an O vacancy in amorphous InGaZnO4, 168-atom sample no. 1 | HISS (remark: a learned potential made the glass; not checked against measurements) | (+2/0) charge transition level below the conduction band minimum, between the most stable site of each charge state: 0.21 eV
NaCl-type SeY, r2SCAN structure | PBEsol + Boltzmann transport with a constant mean free path (remark: the same calculation in r2SCAN missed its lab check; the lattice has imaginary phonons at 295 K in one or more functionals) | n$_{H}$(295 K) from the magnitude of the mean Hall coefficient: 2.78 ×10²² cm⁻³ | Hall mobility per nm of mean free path at 295 K: 2.09 cm²/(V s)
bare (110) face of tungsten, methoxo(methyl)bis(methylcyclopentadienyl)hafnium adsorbed on a full inhibitor layer of pyridine (bound by pyridine → C5H4N* + ½ H2; 4.7 per nm²), 1.48 nm² cell | rev-vdW-DF2//r2SCAN+rVV10 (remark: not checked against measurements) | molecular E$_{ads}$, negative for exothermic adsorption: -0.60 eV
In-Ga-Zn oxide (amorphous, 5:1:6 metal atomic ratio), O atom (neighbours Ga at 1.91 Å (which has 3 O), Zn at 1.96 Å (4 O), Zn at 2.02 Å (4 O), Zn at 2.05 Å (4 O); 2.48 Å from the defect) at an O vacancy (charge 0; the missing O was bonded to 1 In, 1 Ga and 2 Zn; nearest metals Ga at 1.5 Å, In at 2.0 Å, Zn at 2.1 Å, Zn at 2.8 Å and Zn at 2.9 Å), 1 eV broadening, energy scale calibrated to ZnO's measured peak | r2SCAN with a full core hole (remark: not checked against measurements; a learned potential made the glass) | maximum cross-section σ$_{max}$ of the 1st of 2 O K-edge absorption peaks: 1.14 Mb | O K-edge absorption cross section at the 2nd of 2 peaks: 0.39 Mb
regular network O atom close to the interface of amorphous HfO$_{2}$ on amorphous InGa$_{3}$Zn$_{2}$O$_{8}$, 4.0 Å into the amorphous InGa3Zn2O8 from interface 2, total charge +1, reaction: O-H → H on another O, sought towards the channel's middle | DFT-r2SCAN (remark: one path at one site in one model; may include a change elsewhere in the stack; the products have a lower arrangement; not checked against measurements) | reverse reaction barrier: 0.26 eV | energy difference between final and initial states, E$_{f}$ − E$_{i}$: 0.82 eV
In-Ga-Zn oxide (amorphous, 2:1:1 metal atomic ratio), O atom (bonded to 2 In and 1 Ga at 1.80 to 2.15 Å) (the lower in coupling of 2 such), defect-free, quenched sample 3 | DFT-r2SCAN (remark: such values missed their lab check; a learned potential made the glass) | nuclear quadrupole coupling constant C_Q of ¹⁷O: 5.25 MHz | electric-field-gradient (EFG) asymmetry η: 0.56
one Li atom on free-standing monolayer 1H-MoTe2 with one Mo vacancy | RPBE on r2SCAN+rVV10 geometries (remark: the same calculation in r2SCAN+rVV10 missed its lab check) | adsorption energy at the most stable site, relative to the isolated atom (positive = bound): 2.87 eV | transition-state energy for penetration relative to the free atom: -1.71 eV | most favorable site energy, adatom on the perfect sheet as reference: -1.84 eV | saddle-point energy for permeation through the sheet, relative to an adatom on the pristine sheet: -0.69 eV
Ir (Fm-3m), free-standing 0.81 nm diameter [111] nanowire, 24 atoms per repeat, 300 K, current along the wire, by projection on atomic spheres | DFT-r2SCAN (remark: magnetic here, unlike the bulk, perhaps spuriously; functionals differ widely on its moments; another spin state competes; the k-mesh may miscount a channel) | ballistic conductance projected onto the under-coordinated atoms, normalised to the total: 93.0 %
α-cristobalite SiO2(101) with 4.9 single silanols per nm², Cl atom (in Cl3H3HfO4Ta; bonded to Hf; accepting an H bond from O; one of 3 alike) of the adsorbed product of the step Ta-O-H* + HfCl4 → Ta-O-HfCl3* + HCl (earlier: TaCl5 binds at O-H and loses Cl as HCl, then H2O replaces the grafted group's Cl with OH, releasing HCl (four times)), coverage 0.61 per nm² | r2SCAN ΔSCF on r2SCAN+rVV10 geometries (remark: not checked against measurements; the product may have lower forms) | Cl 2p3/2 binding energy shift relative to Cl bonded to Hf in gas-phase HfCl$_{4}$: -1.66 eV | Cl 2p3/2 BE shift, initial-state part (reference: Cl bonded to Hf in gas-phase HfCl$_{4}$): -0.87 eV | screening contribution to the Cl 2p3/2 binding energy shift with respect to Cl bound to Hf in gaseous HfCl$_{4}$: -0.79 eV
the gas-phase dissociative electron attachment e⁻ + GeCl(NH2)3 → Ge(NH2)3 + Cl⁻ | CCSD(T)//ωB97X-D3(BJ) (remark: not checked against measurements) | thermochemical threshold E$_{th}$(0 K): 0.77 eV
monoclinic (P21/c) HfO$_{2}$ with La on 12.5% and Ce on 6.25% of cation sites and compensating vacancies on 3.12% of O sites, stress-free, one quasi-random Hf26La4Ce2O62 cell | HSE06 on r2SCAN+rVV10 geometries (remark: not checked against measurements; the polar phase is strongly distorted) | highest occupied electronic level measured from that of the polar Pca2_1 structure, with energies lined up at the anions: 0.02 eV | conduction-band offset relative to the polar Pca21 phase (anion-aligned): 0.21 eV
HfF$_{4}$(100), reaction Hf* + F* + Si(CH3)3(OCH3)(g) → Hf(OCH3)* + SiF(CH3)3(g) at a top Hf atom (originally bonded to 6 F), 1.52 nm² cell | r2SCAN+rVV10 (remark: not checked against measurements) | energy of reaction for ligand uptake: -0.59 eV